Cu2GaP4Sn (I-4, tetragonal) / r2SCAN+D3(BJ) / energy of formation: -0.06 eV per atom
As2Cd3PRbZn (Pmm2, orthorhombic) / optB88-vdW / energy of formation: -0.26 eV per atom
Hf2TiSe6 (R-3) / LDA / energy of formation: -1.26 eV per atom
GeLaZn3 (I4mm, tetragonal) / PBEsol / energy of formation: -0.50 eV per atom
HfTa2W3 (P-3m1, trigonal) / r2SCAN+SOC / energy of formation: 0.06 eV per atom
ordered In0.8Ga0.2As0.8Sb0.2 (R3m, rhombohedral) / HSE06 / energy of formation: -0.34 eV per atom
Sb3Sr (C2/m, monoclinic) / HSE06 (remark: doubtful: it includes the strain energy of another functional's geometry) / energy of formation: -0.50 eV per atom
Al2Pd3Sc (P4/mmm, tetragonal) / r2SCAN+SOC / energy of formation: -0.91 eV per atom
Sr2CuS3 (Immm) / SevenNet-l3i5 (machine-learned potential) / energy of formation: -1.41 eV per atom
Au2GeS3 (Cc, monoclinic) / MACE-MPA-0 (machine-learned potential) / energy of formation: -0.07 eV per atom
Nb8NiRu3 (C2/m, monoclinic) / r2SCAN / energy of formation: -0.14 eV per atom
C2Hf3N2Ta (P4/mmm, tetragonal) / r2SCAN / energy of formation: -1.42 eV per atom
IrO4W (Cmmm, orthorhombic) / HSE06 / energy of formation: -1.38 eV per atom
In3SbTe4Zn (P1, triclinic) / LDA / energy of formation: -0.30 eV per atom
KMgSb (P4/nmm, tetragonal) / LDA (remark: doubtful: it includes the strain energy of another functional's geometry) / energy of formation: -0.63 eV per atom
ZrSiC2 (P63mc) / LDA (remark: doubtful: it includes the strain energy of another functional's geometry) / energy of formation: 0.00 eV per atom
AuLaSb (P63mc, hexagonal) / LDA / energy of formation: -0.93 eV per atom
L12 CrPt3 (Pm-3m) / rVV10 / energy of formation: -0.21 eV per atom
CdCsKO2 (C2/m, monoclinic) / r2SCAN / energy of formation: -1.21 eV per atom
ordered InAs0.75P0.25 (Cm, monoclinic) / r2SCAN+rVV10 / energy of formation: -0.35 eV per atom
BiNOTh2 (P3m1, trigonal) / SevenNet-0 (machine-learned potential) / energy of formation: -2.10 eV per atom
Sr4TeSe3 (P4/mmm) / PBEsol / energy of formation: -1.97 eV per atom
La3Hf2ScGa6 (Cmmm) / PBEsol (remark: doubtful: it relaxed to a cell whose proportions differ from the given one's by over 8%) / energy of formation: -0.50 eV per atom
ordered TlGaS1.5Se0.5 (Cm, monoclinic) / rVV10 / energy of formation: -0.63 eV per atom
Al2BaGe2 (I4/mmm, tetragonal) / HSE06 (remark: doubtful: it includes the strain energy of another functional's geometry) / energy of formation: -0.44 eV per atom
CrSi2-type Ge2Ta / OFR2 / energy of formation: -0.21 eV per atom
Zn5S2Te3 (I-4m2) / LDA / energy of formation: -0.54 eV per atom
NbRuPt2 (P4/mmm) / SCAN / energy of formation: -0.67 eV per atom
BiCuLi2S4 (I-42m, tetragonal) / PET-MAD-S 1.6 (machine-learned potential) / energy of formation: -0.68 eV per atom
Sr4SnTe5 (I4/mmm) / PBEsol / energy of formation: -1.44 eV per atom
CoFeInTi (F-43m, cubic) / LDA / energy of formation: -0.27 eV per atom
ordered Nb0.5Ta0.5C (P4mm, tetragonal) / MS2 (remark: doubtful: it includes the strain energy of another functional's geometry) / energy of formation: -0.58 eV per atom